| crystal | system | method | remark | bond dissociation energy D_0 [eV] |
|---|---|---|---|---|
| splitting of a free WClBr₂ molecule into neutral WClBr and Br fragments | - | PBE0-D3(BJ)//ωB97X-D3(BJ) | not checked against measurements; a ground state's spin is unsure | 3.82 |
| gas-phase dissociation IrCp → Ir + Cp | - | CCSD(T)//ωB97X-D3(BJ) | not checked against measurements; includes a large, rough spin-orbit shift | 3.03 |
| gas-phase dissociation GaMe2(NEtMe) → GaMe2 + NEtMe | - | B2GP-PLYP-D3(BJ)//ωB97X-D3(BJ) | not checked against measurements | 3.46 |
| P(SH)₂ + SH dissociation channel of the isolated P(SH)₃ molecule | - | r2SCAN-D4//ωB97X-D3(BJ) | not checked against measurements | 2.47 |
| splitting of a free GeCl₂(NH₂)₂ molecule into neutral GeCl(NH₂)₂ and Cl fragments | - | B2GP-PLYP-D3(BJ)//ωB97X-D3(BJ) | not checked against measurements | 4.09 |
| the gas-phase dissociation B(SMe)3 → B(SMe)2 + SMe | - | CCSD(T)//ωB97X-D3(BJ) | not checked against measurements | 4.24 |
| the gas-phase dissociation Ti(OMe)3 → Ti(OMe)2 + OCH3 | - | CCSD(T)//ωB97X-D3(BJ) | not checked against measurements | 4.83 |
| the gas-phase dissociation WF3(NH2) → WF2(NH2) + F | - | PBE0-D3(BJ)//ωB97X-D3(BJ) | not checked against measurements; a ground state's spin is unsure | 5.06 |
| gas-phase dissociation Si(CH2SiMe3)Cl3 → SiCl3 + CH2SiMe3 | - | B2GP-PLYP-D3(BJ)//ωB97X-D3(BJ) | not checked against measurements | 4.03 |
| gas-phase dissociation SnCl3(NHtBu) → SnCl3 + NHtBu | - | ωB97M-V//ωB97X-D3(BJ) | not checked against measurements | 2.89 |
| reaction Ir(N₂)(g) → Ir(g) + N₂(g) | - | r2SCAN-D4//ωB97X-D3(BJ) | not checked against measurements | 1.32 |
| splitting of a free RuO₂I₂ molecule into neutral RuO₂I and I fragments | - | B2GP-PLYP-D3(BJ)//ωB97X-D3(BJ) | not checked against measurements | 1.89 |
| splitting of a free FeCl(CO)₃ molecule into neutral Fe(CO)₃ and Cl fragments | - | ωB97M-V//ωB97X-D3(BJ) | not checked against measurements; a ground state's spin is unsure | 3.65 |
| the gas-phase dissociation SiMe(OH)3 → SiMe(OH)2 + OH | - | B2GP-PLYP-D3(BJ)//ωB97X-D3(BJ) | not checked against measurements | 5.76 |
| splitting of a free ZrHCl₃ molecule into neutral ZrCl₃ and H fragments | - | CCSD(T)//ωB97X-D3(BJ) | not checked against measurements | 2.93 |
| the gas-phase dissociation MeNH2 → CH2NH2 + H | parent molecule: methylamine | B2GP-PLYP-D3(BJ)//ωB97X-D3(BJ) | not checked against measurements | 3.83 |
| gas-phase dissociation Nb(OEt)2 → Nb(OEt) + OEt | - | ωB97M-V//ωB97X-D3(BJ) | not checked against measurements; a structure keeps a stray imaginary mode | 5.09 |
| splitting of a free BH₃(PH₃) molecule into neutral BH₂(PH₃) and H fragments | - | PBE0-D3(BJ)//ωB97X-D3(BJ) | not checked against measurements | 3.75 |
| gas-phase dissociation c-C5F10 → C5F9 (SMILES F[C]1C(F)(F)C(F)(F)C(F)(F)C1(F)F) + F | parent molecule: decafluorocyclopentane | r2SCAN-D4//ωB97X-D3(BJ) | not checked against measurements | 4.61 |
| gas-phase dissociation TiF4(SMe2) → TiF4 + Me2S | - | r2SCAN-D4//ωB97X-D3(BJ) | not checked against measurements | 0.58 |
| gas-phase dissociation ZnEt(OMe) → Zn(OMe) + C2H5 | - | PBE0-D3(BJ)//ωB97X-D3(BJ) | not checked against measurements | 2.82 |
| gas-phase dissociation S(OH)(OEt) → S(OEt) + OH | - | CCSD(T)//ωB97X-D3(BJ) | not checked against measurements | 3.10 |
| gas-phase dissociation SiI(OMe) → SiI + OCH3 | - | B2GP-PLYP-D3(BJ)//ωB97X-D3(BJ) | not checked against measurements | 4.66 |
| gas-phase dissociation SiEt(NMe2) → SiEt + NMe2 | - | r2SCAN-D4//ωB97X-D3(BJ) | not checked against measurements | 3.76 |